Crystal; Case; Functional; Remark; Result
amorphous SiO2 with 4.1 OH per nm²; "reaction O-H* + Ru(EtCp)2 → O-Ru(EtCp)* + EtCpH (Ru(EtCp)2 = bis(ethylcyclopentadienyl)ruthenium) at a full inhibitor layer of benzotriazole (bound by benzotriazole + OH* → C6H4N3* + H2O; 2.1 per nm²), 1.45 nm² cell"; HSE06-D3(BJ)//r2SCAN+rVV10; "not checked against measurements; an unconfirmed saddle; one patch of a glass that a learned potential made; the slab has a lower form"; "saddle-point energy relative to the isolated reactants 1.61 eV; activation energy from the adsorbed state 2.71 eV"
bare TiN(100); "reaction Mo(cht)(CO)3 → C10H7MoO3* + H* (by C-H scission, on the surface's metal atoms; Mo(cht)(CO)3 = tricarbonyl(cycloheptatriene)molybdenum) at a full inhibitor layer of acetic acid (bound by AcOH → C2H3O2* + ½ H2; 5.6 per nm²), less one molecule per cell,, 1.78 nm² cell"; rev-vdW-DF2//r2SCAN+rVV10; not checked against measurements; "saddle-point energy relative to the isolated reactants 1.60 eV; activation energy from the adsorbed state 2.46 eV; inhibitor-induced shift in transition-state energy (inhibited minus uninhibited surface, each at its best site) 1.76 eV; final-state energy with products adsorbed, relative to reactants at infinite separation 1.60 eV"
amorphous Si3N4 with 4.3 NH2 and 4.3 NH per nm²; "reaction N-H* + Ru(EtCp)2 → N-Ru(EtCp)* + EtCpH (Ru(EtCp)2 = bis(ethylcyclopentadienyl)ruthenium) at a full inhibitor layer of hexafluoroacetylacetone (enol) (bound by Hhfac + NH2* → C5HO2F6* + NH3; 1.7 per nm²), less one molecule per cell,, 1.16 nm² cell"; rev-vdW-DF2//r2SCAN+rVV10; "not checked against measurements; its edge-sharing tetrahedra may be unusually reactive; one patch of a glass that a learned potential made; the slab has a lower form"; "saddle-point energy relative to the isolated reactants 1.47 eV; activation energy from the adsorbed state 2.55 eV; inhibitor-induced shift in transition-state energy (inhibited minus uninhibited surface, each at its best site) -0.15 eV; final-state energy with products adsorbed, relative to reactants at infinite separation 0.57 eV; ΔE_rxn (separated reactants → separated products) 1.85 eV"
a-Al₂SiO₅; reaction Al-O + H2O → Al-OH + H-O of one molecule with one Al-O bond, avg. over 3 typical bond sites; rev-vdW-DF2 on r2SCAN+rVV10 geometries; "barely checked against measurements; a learned potential made the glass; probably about 0.2 eV too low, to judge by coupled cluster on molecules; the search is unsure in glasses with a metal; at some sites the attacked bond doesn't fully break"; barrier height ΔE‡ relative to the infinitely separated molecule and glass 1.78 eV